First-principles data

RPBE on r2SCAN geometries predicts that Hf diffusing by the vacancy mechanism in Nb2N (niobium subnitride) in P-31m, #162 (substitutional on the Nb site, paired with V_Nb) (remark: not checked against measurements) has a solute–vacancy binding enthalpy at 0 K (positive when the pair is bound) of 0.01 eV.

rev-vdW-DF2 predicts that monolayer SnSSe on monolayer HfSe2, S-Sn-Se from the bottom, in the stacking halfway between AbC AcB and AbC BaC (registry given bottom first, anions in caps, strained to a shared lattice constant a) (remark: not checked against measurements; rough, as the gap is nearly or fully closed) has an out-of-plane potential difference (top minus bottom, in vacuum) of 258.0 mV.

transition-state theory on HSE06-D3(BJ) on r2SCAN+rVV10 geometries gives one F atom on freestanding h-BN monolayer with a 4-atom nanopore (one N and its 3 nearest neighbours missing) (remark: not checked against measurements; bonds of the sheet break open; a lower site may be missing; only between two bound sites, not for getting free; leaving the opening costs more; rough, by a factor of ten or more; no tunnelling) a log₁₀ of the rate in s⁻¹ of crossing the membrane's permeation barrier from the landing site (T = 25 °C) of 1.3 and a log₁₀ of the rate in s⁻¹ of crossing the membrane's permeation barrier from the landing site (T = 400 °C) of 7.6.

DFT-r2SCAN gives substitutional Au (Au_{Ge}) in diamond-cubic germanium (at the measured lattice, charge +1, atom: Ge with 3 Ge at 2.42 to 2.47 Å and 1 Au at 2.48 Å, 2.5 Å from the defect) (remark: the ground state's spin is unsure) a Ge Bader charge q (ground state) of 0.17 e and a Ge Bader charge variation ΔQ with respect to the perfect lattice of 0.17 e.

HSE06 ΔSCF on r2SCAN+rVV10 geometries gives an O atom (in C11H20O2; bonded to H and C; donating an H bond to O) of reacted 2,2,6,6-tetramethyl-3,5-heptanedione (enol) (turned into C12H23O2 (with CH3 from the slab, on Si)) on a-SiO2 terminated by OSi(CH3)3 (2.1 nm⁻²) and OH (2.1 nm⁻²) (adsorbate coverage of 0.69 per nm²) (remark: its lab check passed, but had no case like this; one small patch, and a learned potential made the glass; the surface is metastable, as it has a lower form; other products may be lower) an O 1s core-level binding energy (CLBE, from the surface's pre-adsorption vacuum level, aligned to one measured peak) of 537.38 eV and an O 1s BE shift from the substrate signal of -0.16 eV.

optB88-vdW//rev-vdW-DF2 gives the reaction Zr(CH3)2Cp2* + H* → Zr(CH3)Cp2* + CH4* on Si-terminated ZrSi2(021) (axes c < a < b) (remark: the same calculation in rev-vdW-DF2 missed its lab check) a ΔE‡ from the separately adsorbed reactants of 1.24 eV.

optB88-vdW//rev-vdW-DF2 predicts that the reaction HCOOH* → HCO* + OH* on Rh(111) precovered with 1.3 hfac per nm² (1.57 nm² cell, hfac: hexafluoroacetylacetonate) (remark: not checked against measurements) has a reaction energy at infinite separation of the adsorbed species of -0.05 eV.

DFT-PBEsol predicts that A2 (bcc) W as an ideal crystal (uniaxial tension normal to (112) at 0 K, lateral lattice fixed, no shear, minimal cell (slip suppressed)) (remark: not checked against measurements) has a maximum normal stress in a first-principles tensile test of 52.3 GPa.

CCSD(T)//ωB97X-D3(BJ) gives the gas-phase ion-pair formation e⁻ + Al(EtCp)Me2 → AlMe2⁺ + EtCp⁻ + e⁻ (remark: not checked against measurements) a thermochemical onset at 0 K of 7.85 eV.

r2SCAN+rVV10 gives a shorted capacitor of wurtzite Al0.75Y0.25N (0001) between B-ended ZrB2(0001) electrodes (8 cation planes thick, ordered alloy with zigzag chains of the rarer cation, AlB2-type ZrB2 strained to fit the film, abrupt single-domain model, planes counted from the interface that the polarization points away from) (remark: not checked against measurements; the electrode is strained by up to 5.6%) a Bader charge averaged over the cations in cation plane 7 of 2.28 e and a Bader charge averaged over the cations in cation plane 8 of 2.23 e.

r2SCAN+rVV10 gives a neutral Te atom on Si's site in Si(001)-2x1:Br (surface cell area 2.36 nm²) (remark: this method missed its lab check; includes a rearrangement of the surface) a segregation energy to the 3rd atomic layer from the 9th, under a dimer row (negative = energetically favored) of -0.16 eV.

DFT-HSE06 predicts that Ni replacing Hf (Ni_{Hf}) in zircon-type hafnium(IV) silicate (overall spin moment 2 μB when the defect charge is 0, 3 μB when it is -1) has an offset ΔQ of the potential energy curve minima for charge states 0 and -1 of 6.97 amu^½ Å and a maximum displacement of any atom between the q = 0 and q = -1 geometries of 0.98 Å.